Calculated properties

amorphous Ni5Al3 (melt-quenched, begun with parallel moments, atoms at rest) was studied in LDA + Kubo-Greenwood on PBEsol geometries (remark: the same calculation in PBEsol missed its lab check on glasses; a learned potential made the glass), where its residual resistivity for spin along the initial magnetization, that channel alone equals 170 μΩ·cm and its single-channel residual resistivity for spin opposite to the starting moments equals 170 μΩ·cm.
O atoms randomly occupying interstitial sites in Co (cobalt) (space group P6<sub>3</sub>/mmc, hexagonal) (3.1 per 100 host sites, ferromagnetic initial configuration, static lattice, directionally averaged) was studied in r2SCAN + Kubo-Greenwood on PBEsol geometries (remark: not checked against measurements; functionals differ widely on it; this functional tends to overestimate metals' moments), where its spin-resolved residual resistivity for spin aligned with the starting magnetization equals 46 μΩ·cm and its residual resistivity ρ_↓ of the spin channel antiparallel to the initial magnetic moments equals 77 μΩ·cm.
Within r2SCAN + Kubo-Greenwood on PBEsol geometries, anti-site disordering in Al<sub>3</sub>Ti (titanium trialuminide) (space group I4/mmm, tetragonal) (D0_22 structure, long-range order parameter S = 0.50 (S = 1 fully ordered, S = 0 random), ferromagnetic initial moments, static lattice, direction-averaged) (remark: not checked against measurements; a cell changed shape, which a film might not allow; this functional tends to overestimate metals' moments; relaxed without spin) is found to have a spin-resolved residual resistivity for spin aligned with the starting magnetization of 300 μΩ·cm and a residual resistivity ρ_↓ of the spin channel antiparallel to the initial magnetic moments of 290 μΩ·cm.
Within PBEsol + Kubo-Greenwood, non-crystalline VSi<sub>2</sub> (quenched from the melt, FM start, no thermal vibrations) (remark: this method missed its lab check on glasses; such Si-rich glasses come out far too low; not fully relaxed; a learned potential made the glass) is found to have a residual resistivity for spin along the initial magnetization, that channel alone of 400 μΩ·cm and a single-channel residual resistivity for spin opposite to the starting moments of 400 μΩ·cm.
amorphous Co65Ti35 (melt-quenched, begun with parallel moments, atoms at rest) was studied in r2SCAN + Kubo-Greenwood on PBEsol geometries (remark: the same calculation in PBEsol missed its lab check on glasses; some moments ended antiparallel, which may not be the lowest order; this functional tends to overestimate metals' moments; a learned potential made the glass), where its residual resistivity for spin along the initial magnetization, that channel alone equals 330 μΩ·cm and its single-channel residual resistivity for spin opposite to the starting moments equals 350 μΩ·cm.
Within r2SCAN + Kubo-Greenwood on PBEsol geometries, non-crystalline Co<sub>35</sub>Mo<sub>65</sub> (quenched from the melt, FM start, no thermal vibrations) (remark: the same calculation in PBEsol missed its lab check on glasses; this functional tends to overestimate metals' moments; a learned potential made the glass) is found to have a residual resistivity for spin along the initial magnetization, that channel alone of 210 μΩ·cm and a single-channel residual resistivity for spin opposite to the starting moments of 230 μΩ·cm.